First-principles data

Crystal & Space group & Case & Functional & Remark & Result & measured \\
\hline
K2NaAgF6 & Fm-3m & on the lattice of K2NaCuF6 & MS1 & doubtful: a missing or small moment may come from starting with too little spin, or none & density of states within about 0.2 eV of the Fermi level 0.887 states/eV per atom & - \\
CoNi5 & P4/mmm & +1.6% uniaxial strain along [110], other dimensions held & PBEsol & - & density of states within about 0.2 eV of the Fermi level 1.401 states/eV per atom; spin polarisation near the Fermi level -75.99 %; largest spin moment on one atom 1.727 μB; energy relative to the unstrained cell 2.727 meV/atom; uniaxial stress, positive in tension 5.005 GPa & - \\
Ta4ON & I-4m2 & - & MS0 & - & density of states within about 0.2 eV of the Fermi level 0.395 states/eV per atom & - \\
Ti5Ru & Cmmm & [100] axis strained uniaxially by +1% & r2SCAN & - & density of states within about 0.2 eV of the Fermi level 1.118 states/eV per atom; energy relative to the unstrained cell 0.912 meV/atom; uniaxial stress, positive in tension 1.802 GPa & - \\
VPt3 & Pm-3m & [001] axis strained uniaxially by +1.5% & r²SCAN+rVV10 & - & density of states within about 0.2 eV of the Fermi level 0.951 states/eV per atom; spin polarisation near the Fermi level 62.97 %; largest spin moment on one atom 1.680 μB; energy relative to the unstrained cell 2.469 meV/atom; uniaxial stress, positive in tension 3.641 GPa & unstrained VPt3 (phase not stated): ordered moment = 1 μB (for V, 1.7 K, atomically ordered) \\
YMoGe & P4/nmm & on the lattice of YTaGe & r2SCAN & - & density of states within about 0.2 eV of the Fermi level 0.723 states/eV per atom; spin polarisation near the Fermi level -40.29 %; largest spin moment on one atom 0.193 μB & - \\
RhPt3Zn4 & P4/mmm & shear strain of +4.5% between the [100] and [001] directions & PBEsol & - & density of states within about 0.2 eV of the Fermi level 0.213 states/eV per atom; energy relative to the unstrained cell 9.624 meV/atom; shear stress 4.967 GPa & - \\
hexagonal ScRuSi & - & - & MS1 & - & density of states within about 0.2 eV of the Fermi level 0.208 states/eV per atom & - \\
niobium(IV) fluoride & I4/mmm & [100] axis strained uniaxially by +2% & r²SCAN+rVV10 & - & density of states within about 0.2 eV of the Fermi level 0.386 states/eV per atom; energy relative to the unstrained cell 4.509 meV/atom; uniaxial stress, positive in tension 5.576 GPa & - \\
dihafnium sulfide & P6_3/mmc & (0001) in-plane biaxial strain of +1.5%, no out-of-plane cell relaxation & rSCAN & - & density of states within about 0.2 eV of the Fermi level 0.398 states/eV per atom; energy relative to the unstrained cell 7.180 meV/atom; mean in-plane stress, positive in tension 4.343 GPa & - \\
Ni7Al & I4/mmm & (100) in-plane biaxial strain of +1.5%, no out-of-plane cell relaxation & PBEsol & - & density of states within about 0.2 eV of the Fermi level 1.312 states/eV per atom; spin polarisation near the Fermi level -68.90 %; largest spin moment on one atom 0.488 μB; energy relative to the unstrained cell 6.901 meV/atom; mean in-plane stress, positive in tension 6.536 GPa & - \\
Ca2HfVSb4 & P2/m & on the lattice of Ca2HfZrSb4 & HSE06 & - & density of states within about 0.2 eV of the Fermi level 0.244 states/eV per atom; spin polarisation near the Fermi level 14.91 %; largest spin moment on one atom 2.229 μB & - \\
NbWS2Te2 & P-6m2 & constrained to the TiWS2Te2 lattice & HLE17 & - & density of states within about 0.2 eV of the Fermi level 0.897 states/eV per atom & - \\
Sc2NbSi2 & P4/mbm & - & HSE12 & - & density of states within about 0.2 eV of the Fermi level 0.427 states/eV per atom & - \\
AgAu2Al & Cm & on the lattice of MgAu2Al & vdW-DF3-opt1 & - & density of states within about 0.2 eV of the Fermi level 0.307 states/eV per atom; mean Fermi velocity 9.717 10⁵ m/s & - \\
Cu2OSe & Cc & - & PBEsol & - & density of states within about 0.2 eV of the Fermi level 0.784 states/eV per atom & - \\
Zr2TiPdSi4 & Pm & - & rMS-RPBEl & - & density of states within about 0.2 eV of the Fermi level 0.507 states/eV per atom & - \\
Hf3VSi4 & Pmmm & - & HSE06 & - & density of states within about 0.2 eV of the Fermi level 0.365 states/eV per atom & - \\
B2 TiIr & - & - & r²SCAN+rVV10 & - & density of states within about 0.2 eV of the Fermi level 1.643 states/eV per atom; energy relative to the Cmmm structure 127.3 meV/atom & - \\
FeIr2Rh & I-4m2 & at 6 GPa & HISS & - & density of states within about 0.2 eV of the Fermi level 0.393 states/eV per atom; spin polarisation near the Fermi level 8.30 %; largest spin moment on one atom 3.650 μB & - \\
LaPtSi & I4_1md & (001) biaxial strain, ε = -1.5% & LDA & - & density of states within about 0.2 eV of the Fermi level 0.633 states/eV per atom; mean in-plane stress, positive in tension -2.394 GPa & - \\
Pt4Si & I4/m & - & LAK & - & density of states within about 0.2 eV of the Fermi level 0.542 states/eV per atom & - \\
ZrPtSe2Te2 & P3m1 & [11-20] axis strained uniaxially by +0.75% & r2SCAN & - & density of states within about 0.2 eV of the Fermi level 0.162 states/eV per atom & - \\
TiNbRu6 & P4/mmm & - & PBEsol & - & density of states within about 0.2 eV of the Fermi level 1.180 states/eV per atom; shear modulus (Hill average) 122.3 GPa; Young's modulus (Hill average) 321.0 GPa; elastic constant C11 392.3 GPa; elastic constant C12 230.8 GPa; elastic constant C13 231.1 GPa & - \\